Calculated properties

[DFT (r2SCAN)] PdCu6Au5 (space group Immm, no. 71): mean atomic volume = 14.3 Å³ per atom